DFT results

As measured, P2O5 (M (rhombohedral), R3c) has a density of 2.284 g/cm³ (293 K, pycnometry). Within PBEsol, monoclinic P2O5 [C2/c] is found to have a calculated density of 3.53 g/cc and a formation energy ΔEcp relative to the most competing phases of 20 meV atom⁻¹.
tetragonal Cu14CoGa5S20 (copper cobalt gallium sulfide) [I-4] was studied in r2SCAN, where its calculated density equals 4.48 g/cc, its formation energy ΔEcp relative to the most competing phases equals 8 meV atom⁻¹, its cohesive energy equals 3.83 eV atom⁻¹ and its density of states at the Fermi level equals 0.64 per eV per atom.
Within r2SCAN, cubic Gd2Te2O7 [Fd-3m] is found to have a calculated density of 7.26 g/cc, a formation energy ΔEcp relative to the most competing phases of 238 meV atom⁻¹ and a cohesive energy of 5.10 eV atom⁻¹.
Experimentally, Zr2Si (I4/mcm) has a density of 5.99 g/cm³ (tetragonal, theoretical density). Zr2Si [I4/mcm] was studied in r2SCAN, where its calculated density equals 6.01 g/cc, its formation energy ΔEcp relative to the most competing phases equals -46 meV atom⁻¹, its cohesive energy equals 6.18 eV atom⁻¹ and its density of states at the Fermi level equals 0.44 per eV per atom.
rhombohedral NiTiTe3 (nickel titanium telluride) [R-3] was studied in r2SCAN, where its calculated density equals 6.63 g/cc, its formation energy ΔEcp relative to the most competing phases equals 96 meV atom⁻¹, its cohesive energy equals 3.71 eV atom⁻¹ and its density of states at the Fermi level equals 0.34 per eV per atom.
Within r2SCAN+rVV10, tetragonal intermetallic In5Bi3 [I4/mcm] is found to have a calculated density of 8.85 g/cc, a formation energy ΔEcp relative to the most competing phases of 54 meV atom⁻¹, a cohesive energy of 2.58 eV atom⁻¹ and a density of states at the Fermi level of 0.49 per eV per atom.
Within r2SCAN, Nb3Ag [Cmmm] is found to have a calculated density of 9.04 g/cc, a formation energy ΔEcp relative to the most competing phases of 66 meV atom⁻¹, a cohesive energy of 5.48 eV atom⁻¹ and a density of states at the Fermi level of 0.67 per eV per atom.
Within r2SCAN+D4, trigonal ordered GaTe0.25Se0.75 [P3m1] is found to have a calculated density of 5.11 g/cc and a formation energy ΔEcp relative to the most competing phases of 25 meV atom⁻¹.
Within r2SCAN, monoclinic Dy4VMn3BeB15 [Pm] is found to have a calculated density of 7.26 g/cc, a formation energy ΔEcp relative to the most competing phases of 14 meV atom⁻¹ and a density of states at the Fermi level of 0.13 per eV per atom.
trigonal Sc2SbBr2 [P-3m1] was studied in r2SCAN, where its calculated density equals 4.45 g/cc, its formation energy ΔEcp relative to the most competing phases equals 17 meV atom⁻¹, its cohesive energy equals 4.17 eV atom⁻¹ and its density of states at the Fermi level equals 0.39 per eV per atom.
Within r2SCAN, tetragonal LiCuTe (lithium copper telluride) [I-4c2] is found to have a calculated density of 5.77 g/cc, a formation energy ΔEcp relative to the most competing phases of 37 meV atom⁻¹ and a cohesive energy of 3.18 eV atom⁻¹.
Within r2SCAN+rVV10, cubic intermetallic LiNi2Al [Fm-3m] is found to have a calculated density of 5.68 g/cc, a formation energy ΔEcp relative to the most competing phases of 33 meV atom⁻¹, a cohesive energy of 4.15 eV atom⁻¹ and a density of states at the Fermi level of 0.34 per eV per atom.
Within r2SCAN, orthorhombic ThSn2O6 (thorium tin oxide) [Pca21] is found to have a calculated density of 8.04 g/cc, a formation energy ΔEcp relative to the most competing phases of 40 meV atom⁻¹ and a cohesive energy of 5.88 eV atom⁻¹.
Within r2SCAN, ScAlN2 [P3m1] is found to have a calculated density of 3.68 g/cc, a formation energy ΔEcp relative to the most competing phases of 216 meV atom⁻¹ and a cohesive energy of 5.99 eV atom⁻¹.
Within r2SCAN, shandite Co3InSnS2 is found to have a calculated density of 7.31 g/cc, a formation energy ΔEcp relative to the most competing phases of 38 meV atom⁻¹ and a cohesive energy of 3.98 eV atom⁻¹.
CaLa3Rh8 [R3m] was studied in r2SCAN, where its calculated density equals 9.60 g/cc, its formation energy ΔEcp relative to the most competing phases equals -2 meV atom⁻¹, its cohesive energy equals 5.44 eV atom⁻¹ and its density of states at the Fermi level equals 0.61 per eV per atom.
cubic Cd6InSb4I3 [Fm-3m] was studied in r2SCAN+rVV10, where its calculated density equals 4.18 g/cc, its formation energy ΔEcp relative to the most competing phases equals 222 meV atom⁻¹ and its cohesive energy equals 1.95 eV atom⁻¹.
Within r2SCAN+rVV10, PtSnSe3 [Pnma] is found to have a calculated density of 7.81 g/cc, a cohesive energy of 3.95 eV atom⁻¹ and a density of states at the Fermi level of 0.113 per eV per atom.
Within r2SCAN+rVV10, WMoSe4 [P-6m2] is found to have a calculated density of 7.98 g/cc, a formation energy ΔEcp relative to the most competing phases of 1 meV atom⁻¹ and a cohesive energy of 4.89 eV atom⁻¹.
KTlSe [Pbcm] was studied in r2SCAN+rVV10, where its calculated density equals 5.82 g/cc, its formation energy ΔEcp relative to the most competing phases equals -37 meV atom⁻¹ and its cohesive energy equals 2.89 eV atom⁻¹.
rhombohedral MgScN2 (magnesium scandium nitride) [R-3m] was studied in r2SCAN, where its calculated density equals 3.66 g/cc, its formation energy ΔEcp relative to the most competing phases equals 287 meV atom⁻¹, its cohesive energy equals 5.02 eV atom⁻¹ and its density of states at the Fermi level equals 0.56 per eV per atom.
Within r2SCAN, tetragonal intermetallic Mn3FeCo4 [P4/mmm] is found to have a calculated density of 8.25 g/cc, a formation energy ΔEcp relative to the most competing phases of 48 meV atom⁻¹, a cohesive energy of 4.31 eV atom⁻¹ and a density of states at the Fermi level of 0.64 per eV per atom.
Within r2SCAN+rVV10, rhombohedral TmCuZnS3 (thulium copper zinc sulfide) [R3m] is found to have a calculated density of 5.64 g/cc and a formation energy ΔEcp relative to the most competing phases of 8 meV atom⁻¹.
Within r2SCAN, monoclinic La2Ti2SiO9 [C2/m] is found to have a calculated density of 5.19 g/cc, a formation energy ΔEcp relative to the most competing phases of -6 meV atom⁻¹ and a cohesive energy of 6.90 eV atom⁻¹.